{"compound": "FeMn2O6Ta", "space_group": "R3", "system": "neutral Fe-site vacancy, supercell of 40 atoms", "method": "r2SCAN meta-GGA", "average nearest-neighbor outward relaxation at the defect site [Å]": 0.200, "maximum atomic displacement in the host lattice [Å]": 0.345}
{"compound": "Au6Ga2Sr", "space_group": "C2/m", "system": "neutral antisite Au on the Sr sublattice, supercell of 36 atoms", "method": "r2SCAN meta-GGA", "average nearest-neighbor outward relaxation at the defect site [Å]": -0.048, "maximum atomic displacement in the host lattice [Å]": 0.124}
{"compound": "AlAsInP", "space_group": "P-4m2", "system": "neutral antisite Al on the P sublattice, supercell of 32 atoms", "method": "r2SCAN meta-GGA", "average nearest-neighbor outward relaxation at the defect site [Å]": 0.128, "maximum atomic displacement in the host lattice [Å]": 0.206}
{"compound": "RhAuCu14", "space_group": "Amm2", "system": "neutral Au-on-Cu antisite (site 1 of 7), 48-atom cell", "method": "r2SCAN meta-GGA", "average nearest-neighbor outward relaxation at the defect site [Å]": 0.064, "maximum atomic displacement in the host lattice [Å]": 0.074}
{"compound": "Al8As3P2Sb3", "space_group": "Cm", "system": "neutral As-site vacancy (site 2 of 3), supercell of 32 atoms", "method": "r2SCAN meta-GGA", "average nearest-neighbor outward relaxation at the defect site [Å]": -0.187, "maximum atomic displacement in the host lattice [Å]": 0.543}
{"compound": "AuSn3", "space_group": "C2", "system": "neutral Sn-site vacancy (14-fold site), supercell of 32 atoms", "method": "DFT (PBEsol)", "average nearest-neighbor outward relaxation at the defect site [Å]": -0.047, "maximum atomic displacement in the host lattice [Å]": 0.375}
{"compound": "Al2SbZr5", "space_group": "Fmmm", "system": "neutral Al-site vacancy, supercell of 32 atoms", "method": "r2SCAN meta-GGA", "average nearest-neighbor outward relaxation at the defect site [Å]": 0.011, "maximum atomic displacement in the host lattice [Å]": 0.221}
{"compound": "Cs2TeO2F4", "space_group": "C2/m", "system": "neutral O vacancy, 36-atom cell", "method": "r2SCAN meta-GGA", "average nearest-neighbor outward relaxation at the defect site [Å]": -0.022, "maximum atomic displacement in the host lattice [Å]": 0.250}
{"compound": "CdO", "space_group": "P63mc", "system": "neutral O vacancy (site 2 of 2), 32-atom cell", "method": "r2SCAN meta-GGA", "average nearest-neighbor outward relaxation at the defect site [Å]": -0.198, "maximum atomic displacement in the host lattice [Å]": 0.329}
{"compound": "Pd3Pt4Ru", "space_group": "I4/mmm", "system": "neutral Pd-site vacancy (next to 8 Pt and 4 Ru), supercell of 32 atoms", "method": "r2SCAN meta-GGA", "average nearest-neighbor outward relaxation at the defect site [Å]": -0.068, "maximum atomic displacement in the host lattice [Å]": 0.100}
{"compound": "Pt2SSe7V2", "space_group": "Pm", "system": "neutral Se-site vacancy (site 1 of 7), supercell of 24 atoms", "method": "r²SCAN+D3(BJ)", "average nearest-neighbor outward relaxation at the defect site [Å]": 0.307, "maximum atomic displacement in the host lattice [Å]": 0.662}
{"compound": "B2MgS4", "space_group": "I4/m", "system": "neutral Mg-site vacancy, supercell of 56 atoms", "method": "r2SCAN meta-GGA", "average nearest-neighbor outward relaxation at the defect site [Å]": 0.013, "maximum atomic displacement in the host lattice [Å]": 0.035}